Zr2N [P4_2/mnm] by LDA -> electronic DOS in a window of about ±0.2 eV centered on the Fermi energy 0.531 states/eV per atom
Cu3Ni [Pm-3m], Mn substituting for Cu, 16.7% Mn by LAK -> electronic DOS in a window of about ±0.4 eV centered on the Fermi energy 0.382 states/eV per atom, electron spin polarization in an energy window around EF -21.30 %, total magnetic moment per cell 4.741 μ_B, maximum local spin moment 3.927 μ_B
GaAlWO6 [P-42_1m], (100) slab, 9.2 Å film by GGA-PBE -> VBM depth below vacuum 7.53 eV
RuNiGe2 [P2_1/m], (001) slab, 12.6 Å film by GGA-PBEsol -> surface energy per unit area 1.78 J m-2